Calculated properties

crystal & symmetry & system & theory & elastic constant C11 [GPa] & elastic constant C12 [GPa] & elastic constant C13 [GPa] & elastic constant C33 [GPa] & elastic constant C44 [GPa] \\
\hline
NaCl & R3m & on the lattice of AgCl & PBEsol & 31.72 & 35.65 & 34.41 & 27.07 & -0.78 \\